Computed values

compound  case  theory  remark  result
amorphous In-Zn-O with In:Zn = 1:1  O atom (of a hydroxyl; neighbours Zn at 2.03 Å (which has 4 O), In at 2.22 Å (6 O), In at 2.41 Å (5 O); H at 0.980 Å; 0.98 Å from the defect) at interstitial H (charge +1; as a hydroxyl; nearest metals In at 2.4 Å, Zn at 2.4 Å, In at 2.7 Å, Zn at 2.7 Å and In at 2.7 Å), 1 eV broadening, energy scale calibrated to ZnO's measured peak  r2SCAN with half a core hole  not checked against measurements; a learned potential made the glass  O K-edge absorption cross section at the 1st of 2 peaks 0.97 Mb; O K-edge XAS intensity at the top of peak 2 of 2 (as a cross section) 1.08 Mb
InGaZnO4 in a low-density amorphous state at 5.24 g/cm³  O atom (neighbours Zn at 1.89 Å (which has 3 O), In at 2.11 Å (5 O), In at 2.17 Å (5 O); 2.7 Å from the defect) at an O vacancy (charge 0; the missing O was bonded to 2 Ga and 1 Zn; nearest metals Ga at 1.4 Å, Ga at 1.6 Å, Zn at 2.2 Å, Ga at 3.3 Å and In at 3.3 Å), 1 eV broadening, energy scale calibrated to ZnO's measured peak  LAK with a full core hole on r2SCAN geometries  not checked against measurements; a learned potential made the glass  O K-edge absorption cross section at the 1st of 2 peaks 1.19 Mb; O K-edge XAS intensity at the top of peak 2 of 2 (as a cross section) 0.60 Mb
amorphous In-Ga-O with In:Ga = 2:1  O atom (neighbours Ga at 1.91 Å (which has 6 O), In at 2.06 Å (5 O), In at 2.12 Å (6 O)), defect-free, quenched sample 5, 1 eV broadening, energy scale calibrated to ZnO's measured peak  r2SCAN with half a core hole  not checked against measurements; a learned potential made the glass  O K-edge absorption cross section at the 1st of 4 peaks 0.69 Mb; O K-edge XAS intensity at the top of peak 2 of 4 (as a cross section) 0.85 Mb; oxygen K-edge X-ray absorption cross section at peak 3 of 4 0.96 Mb; σ_abs at the 4th of 4 O K-edge maxima 0.87 Mb
amorphous In-Zn-O with In:Zn = 1:2  O atom (neighbours Zn at 1.91 Å (which has 4 O), Zn at 2.01 Å (5 O), Zn at 2.06 Å (4 O), In at 2.12 Å (6 O)), defect-free, quenched sample 7, 1 eV broadening, energy scale calibrated to ZnO's measured peak  r2SCAN with a full core hole  not checked against measurements; a learned potential made the glass  O K-edge absorption cross section at the 1st of 3 peaks 0.86 Mb; O K-edge XAS intensity at the top of peak 2 of 3 (as a cross section) 0.87 Mb; oxygen K-edge X-ray absorption cross section at peak 3 of 3 0.43 Mb
amorphous In-Ga-O with In:Ga = 1:5  O atom (neighbours Ga at 1.87 Å (which has 4 O), Ga at 1.88 Å (4 O), Ga at 1.97 Å (4 O); 1.99 Å from the defect) at an O vacancy (charge +2; the missing O was bonded to 1 In and 2 Ga; nearest metals Ga at 2.1 Å, Ga at 2.3 Å, In at 2.4 Å, Ga at 3.1 Å and Ga at 3.2 Å), 1 eV broadening, energy scale calibrated to ZnO's measured peak  LAK with a full core hole on r2SCAN geometries  not checked against measurements; a learned potential made the glass; includes a lasting rearrangement of the glass  O K-edge absorption cross section at the 1st of 2 peaks 1.47 Mb; O K-edge XAS intensity at the top of peak 2 of 2 (as a cross section) 0.78 Mb
amorphous Ga-Zn-O with Ga:Zn = 5:1  O atom (neighbours Ga at 1.85 Å (which has 4 O), Ga at 1.91 Å (5 O), Ga at 1.95 Å (5 O)), defect-free, quenched sample 5, 1 eV broadening, energy scale calibrated to ZnO's measured peak  r2SCAN with half a core hole  not checked against measurements; a learned potential made the glass  O K-edge absorption cross section at the 1st of 3 peaks 1.42 Mb; O K-edge XAS intensity at the top of peak 2 of 3 (as a cross section) 0.75 Mb; oxygen K-edge X-ray absorption cross section at peak 3 of 3 0.59 Mb
a-InGaZnO (In:Ga:Zn = 1:3:2)  O atom (neighbours Ga at 1.85 Å (which has 4 O), Ga at 1.88 Å (4 O), Zn at 1.96 Å (4 O); 3.54 Å from the defect) at an O vacancy (charge 0; the missing O was bonded to 1 Ga and 3 Zn; nearest metals Zn at 1.2 Å, Ga at 1.4 Å, Zn at 3.0 Å, Zn at 3.2 Å and Ga at 3.2 Å), 1 eV broadening, energy scale calibrated to ZnO's measured peak  r2SCAN with a full core hole  not checked against measurements; a learned potential made the glass; includes a lasting rearrangement of the glass  O K-edge absorption cross section at the 1st of 2 peaks 1.31 Mb; O K-edge XAS intensity at the top of peak 2 of 2 (as a cross section) 0.43 Mb
amorphous In-Ga-O with In:Ga = 3:1  O atom (neighbours In at 2.14 Å (which has 4 O), In at 2.21 Å (6 O), In at 2.27 Å (5 O), In at 2.27 Å (6 O); 2.16 Å from the defect) at an O vacancy (charge +2; the missing O was bonded to 3 In and 1 Ga; nearest metals In at 2.1 Å, In at 2.2 Å, In at 2.6 Å, Ga at 2.6 Å and In at 3.6 Å), 1 eV broadening, energy scale calibrated to ZnO's measured peak  LAK with a full core hole on r2SCAN geometries  not checked against measurements; a learned potential made the glass  O K-edge absorption cross section at the 1st of 2 peaks 1.18 Mb; O K-edge XAS intensity at the top of peak 2 of 2 (as a cross section) 0.84 Mb
a-InGaZnO (In:Ga:Zn = 3:2:1)  O atom (neighbours Ga at 1.84 Å (which has 4 O), Ga at 2.00 Å (5 O), Zn at 2.05 Å (4 O), Zn at 2.18 Å (5 O)), defect-free, quenched sample 7, 1 eV broadening, energy scale calibrated to ZnO's measured peak  r2SCAN with half a core hole  not checked against measurements; a learned potential made the glass  O K-edge absorption cross section at the 1st of 2 peaks 1.17 Mb; O K-edge XAS intensity at the top of peak 2 of 2 (as a cross section) 1.10 Mb
amorphous Ga-Zn-O with Ga:Zn = 1:5  O atom (neighbours Ga at 1.91 Å (which has 4 O), Zn at 1.97 Å (4 O), Zn at 2.03 Å (4 O), Zn at 2.03 Å (4 O)), defect-free, quenched sample 1, 1 eV broadening, energy scale calibrated to ZnO's measured peak  r2SCAN with half a core hole  not checked against measurements; a learned potential made the glass  peak photoabsorption cross section in the single-peaked O K-edge spectrum 1.72 Mb
a-InGaZnO (In:Ga:Zn = 2:1:3)  O atom (neighbours Zn at 1.98 Å (which has 4 O), Zn at 2.00 Å (5 O), Zn at 2.08 Å (4 O), In at 2.18 Å (5 O); 2.71 Å from the defect) at an O vacancy (charge +2; the missing O was bonded to 2 In and 1 Zn; nearest metals Zn at 2.3 Å, In at 2.3 Å, In at 2.8 Å, In at 3.1 Å and In at 3.2 Å), 1 eV broadening, energy scale calibrated to ZnO's measured peak  LAK with a full core hole on r2SCAN geometries  not checked against measurements; a learned potential made the glass  O K-edge absorption cross section at the 1st of 3 peaks 0.94 Mb; O K-edge XAS intensity at the top of peak 2 of 3 (as a cross section) 0.61 Mb; oxygen K-edge X-ray absorption cross section at peak 3 of 3 0.48 Mb
amorphous Ga-Zn oxide (Ga:Zn = 1:2)  O atom (neighbours Zn at 1.93 Å (which has 4 O), Zn at 1.94 Å (4 O), Zn at 1.96 Å (4 O), Zn at 2.05 Å (5 O); 2.56 Å from the defect) at an O vacancy (charge 0; the missing O was bonded to 1 Ga and 3 Zn; nearest metals Ga at 1.4 Å, Zn at 1.6 Å, Zn at 2.2 Å, Zn at 2.3 Å and Zn at 3.2 Å), 1 eV broadening, energy scale calibrated to ZnO's measured peak  r2SCAN with a full core hole  not checked against measurements; a learned potential made the glass  O K-edge absorption cross section at the 1st of 2 peaks 1.10 Mb; O K-edge XAS intensity at the top of peak 2 of 2 (as a cross section) 0.50 Mb
amorphous In-Zn-O with In:Zn = 2:1  O atom (of a hydroxyl; neighbours Zn at 1.96 Å (which has 4 O), In at 2.18 Å (6 O); H at 0.979 Å; 0.98 Å from the defect) at interstitial H (charge +1; as a hydroxyl; nearest metals Zn at 2.4 Å, Zn at 2.5 Å, In at 2.6 Å, Zn at 2.6 Å and Zn at 3.0 Å), 1 eV broadening, energy scale calibrated to ZnO's measured peak  LAK with a full core hole on r2SCAN geometries  not checked against measurements; a learned potential made the glass  O K-edge absorption cross section at the 1st of 2 peaks 1.22 Mb; O K-edge XAS intensity at the top of peak 2 of 2 (as a cross section) 1.10 Mb
amorphous Ga-Zn-O with Ga:Zn = 2:1  O atom (neighbours Ga at 1.86 Å (which has 4 O), Ga at 1.89 Å (4 O), Ga at 1.95 Å (3 O); 3.18 Å from the defect) at an O vacancy (charge 0; the missing O was bonded to 2 Ga and 1 Zn; nearest metals Zn at 1.6 Å, Ga at 1.7 Å, Ga at 2.4 Å, Ga at 3.1 Å and Ga at 3.2 Å), 1 eV broadening, energy scale calibrated to ZnO's measured peak  LAK with a full core hole on r2SCAN geometries  not checked against measurements; a learned potential made the glass  O K-edge absorption cross section at the 1st of 2 peaks 1.19 Mb; O K-edge XAS intensity at the top of peak 2 of 2 (as a cross section) 0.35 Mb